Simulation summary

A neutral scandium vacancy defect (VSc) (site 2 of 3) in scandium copper oxide (Sc6Cu2O) (P2_1/c) (36-atom supercell, elemental reference states) was studied in HSE (remark: doubtful: it includes the strain energy of another functional's geometry), where its ΔEf equals 2.31 eV.

A neutral ruthenium vacancy defect (VRu) (next to 2 Nb, 5 Ru and 6 Ta) in Ta-Nb-Ru compound Ta5NbRu6 (C2/m) (24-atom supercell, elemental reference states) was studied in MS2 (remark: doubtful: it includes the strain energy of another functional's geometry), where its ΔEf equals 2.80 eV.

The (11-20) surface of RuPt (R-3m) (6.8 Å film) was studied in DFT-LDA, where its density of states N(E) averaged over approximately EF ± 0.2 eV equals 1.661 states/eV per atom.

Within MGGAC, a neutral aluminum vacancy defect (VAl) (site 3 of 3) in Mg-La-Al compound MgLa3Al2 (P-3m1) (supercell of 48 atoms) is found to have a density of states N(E) averaged over approximately EF ± 0.4 eV of 0.668 states/eV per atom.